Simulation summary

crystal, space group, functional, remark, ΔHf [eV atom⁻¹], observed
CsNaO, P4/nmm, DFT (LDA), doubtful: it relaxed to a cell whose proportions differ from the given one's by over 8%, -1.5, -
CNNa, Pnma, DFT-PBEsol, -, -0.1, "CNNa (Fm-3m): formation enthalpy = -89.79 kJ/mol, or -0.3102 eV/atom (298 K)"
Ga3PtRh2Sc3, P-62m, DFT-PBEsol, -, -0.9, -
Ba4S7SeSi2, P1, DFT-PBEsol, -, -1.7, -
Zn2MgAl2, I4/mmm, r2SCAN+SOC, -, 0.0, -
Li2MgSe4Ti, P2/m, WC, doubtful: it includes the strain energy of another functional's geometry, -1.2, -
As2BrHSr4, R-3m, DFT-PBEsol, -, -1.2, -
Ag2In2S3Se, C2, rev-vdW-DF2, doubtful: it includes the strain energy of another functional's geometry, -0.4, -
Y3GaAlN5, I4mm, DFT-HSE06, -, -1.1, -
Al4As7Ga3, R3m, DFT-r2SCAN, -, -0.6, -
TaAl2, P4/nmm, DFT-r2SCAN, -, 0.3, -
TiTaO4, I41md, DFT-HSE06, -, -3.1, -